First-principles data

According to PET-OMAD-S (machine-learned potential), the point defect v_{S}× (next to 3 Hg and 1 Mg) in Hg3MgS6Zn2 [Cm] (36-atom cell, from the pure elements) has a ΔEf of 1.55 eV. At the r²SCAN level, the point defect v_{Ti}× (next to 4 C and 2 N) in C2Hf3N3Ti2 [Imm2] (50-atom cell, from the pure elements) shows a ΔEf of 4.83 eV. According to optB88-vdW, the point defect Ga_{i}× in BaF6GaNa [P312] (27-atom cell, from the pure elements) (remark: doubtful: it includes the strain energy of another functional's geometry) has a ΔEf of 1.86 eV. At the WC level, the point defect H_{i}× in In2Mg7 [P-31m] (27-atom cell, In-rich) (remark: doubtful: it includes the strain energy of another functional's geometry) shows a ΔEf of -0.13 eV. According to PBEsol, the point defect v_{Si}× (next to 1 Nb, 4 Si, 5 Ti and 2 Zr) in NbSi8Ti6Zr [P2/m] (32-atom cell, from the pure elements) has a ΔEf of 2.07 eV. According to r²SCAN, the point defect v_{Au}× in Au2Ga2In [P63/mmc] (30-atom cell, from the pure elements) has a ΔEf of 1.43 eV. At the BEEF-vdW level, a neutral Pd vacancy in ScPdSi [P31m] (27-atom cell, from the pure elements) (remark: doubtful: it includes the strain energy of another functional's geometry) shows a ΔEf of 2.60 eV. At the vdW-DF-cx level, the point defect Ni_{Cu}× in Cu3Mg2Ni [R-3m] (24-atom cell, from the pure elements) (remark: doubtful: it includes the strain energy of another functional's geometry) shows a ΔEf of 0.00 eV. According to PET-OMat-S (machine-learned potential), the point defect v_{Pt}× (next to 6 Se) in Pt2Se3 [C2/m] (30-atom cell, Se-rich) (remark: doubtful: it includes the strain energy of another functional's geometry) has a ΔEf of 2.19 eV. At the TM level, the point defect v_{P}× in BP2Ti6 [P-62m] (27-atom cell, from the pure elements) (remark: doubtful: it includes the strain energy of another functional's geometry) shows a ΔEf of 5.22 eV. At the PET-OMat-S (machine-learned potential) level, the point defect Ru_{Ir}× in Al3Cu2Ir2Ru3 [P-1] (30-atom cell, from the pure elements) shows a ΔEf of 0.65 eV. At the SCAN+rVV10 level, the point defect H_{i}× in AgHfZn [I4mm] (27-atom cell, from the pure elements) (remark: doubtful: it includes the strain energy of another functional's geometry) shows a ΔEf of -0.28 eV. According to PBEsol, the point defect Se_{S}× (site 2 of 3) in Cd6S5Se [C222] (24-atom cell, from the pure elements) has a ΔEf of 0.18 eV. At the MACE-MPA-0 (machine-learned potential) level, a neutral Ge-on-Sn antisite in SnGeBi2Te5 [R3m] (36-atom cell, from the pure elements) (remark: doubtful: it includes the strain energy of another functional's geometry) shows a ΔEf of 0.28 eV. According to MS0, the point defect O_{i}× in N5TaW4 [Cm] (30-atom cell, from the pure elements) (remark: doubtful: it includes the strain energy of another functional's geometry) has a ΔEf of 3.38 eV. According to AM05, the point defect v_{Se}× (site 1 of 6) in Cd5Hg3Se6Te2 [P1] (32-atom cell, from the pure elements) (remark: doubtful: it includes the strain energy of another functional's geometry) has a ΔEf of 1.78 eV. According to PBEsol, a neutral Al-on-As antisite (next to 1 Al and 3 Ga) in Ga5Al2As3Sb4 [Imm2] (28-atom cell, from the pure elements) (remark: doubtful) has a ΔEf of 2.21 eV. At the MACE-MPA-0 (machine-learned potential) level, the point defect v_{Rh}× in YRS (YbRh2Si2) [I4/mmm] (25-atom cell, from the pure elements) shows a ΔEf of 2.78 eV. At the PET-MAD-S 1.6 (machine-learned potential) level, the point defect Hf_{K}× in HfK2O6Po [Fm-3m] (30-atom cell, from the pure elements) shows a ΔEf of -1.70 eV. According to r²SCAN, the point defect La_{i}× in La2O5Se2Ta2 [I4/mmm] (33-atom cell, from the pure elements) has a ΔEf of -1.35 eV. At the LDA level, the point defect v_{B}× in B2C2Mg [Pnnm] (60-atom cell, from the pure elements) (remark: doubtful: it includes the strain energy of another functional's geometry) shows a ΔEf of 4.86 eV. At the HSE06 level, a neutral Ir-on-Al antisite in Hf3IrAu2Al3 [P31m] (27-atom cell, from the pure elements) (remark: doubtful: it includes the strain energy of another functional's geometry) shows a ΔEf of 1.08 eV. According to HSE06, the point defect H_{i}× in cotunnite-type calcium fluoride (24-atom cell, Ca-rich) has a ΔEf of 3.40 eV. According to PBEsol, the point defect v_{Cr}× in CrPTa [P31m] (27-atom cell, from the pure elements) has a ΔEf of 0.96 eV. According to r²SCAN, a neutral Zn-on-Cu antisite (site 2 of 2) in Cu4ZnAl3 [Pmma] (32-atom cell, from the pure elements) has a ΔEf of 0.75 eV. At the r²SCAN+SOC level, the point defect v_{Rh}× (site 4 of 4) in La3Rh8Sr [R3m] (36-atom cell, from the pure elements) (remark: doubtful: it includes the strain energy of another functional's geometry) shows a ΔEf of 1.86 eV. According to r²SCAN, the point defect Ba_{Mg}× (14-fold site) in Ba3Mg4Sr [P4/mmm] (32-atom cell, from the pure elements) has a ΔEf of 0.58 eV. According to SOGGA, a neutral P vacancy (site 2 of 4) in TaNb5P6 [C2] (36-atom cell, from the pure elements) (remark: doubtful: it includes the strain energy of another functional's geometry) has a ΔEf of 4.63 eV. According to r²SCAN+rVV10, the point defect C_{i}× in Ag2Cu5Ni [Pmmm] (32-atom cell, from the pure elements) has a ΔEf of 1.22 eV. At the PET-OMat-S (machine-learned potential) level, the point defect v_{Co}× in Al2CoCu [Fm-3m] (32-atom cell, from the pure elements) shows a ΔEf of 0.80 eV. At the r²SCAN level, the point defect v_{In}× (site 3 of 3) in As2In5Sb3 [C2/m] (30-atom cell, from the pure elements) shows a ΔEf of 0.74 eV. At the AM05 level, the point defect v_{In}× (site 1 of 8) in In8P7Sb [R3m] (48-atom cell, from the pure elements) (remark: doubtful: it includes the strain energy of another functional's geometry) shows a ΔEf of 4.17 eV.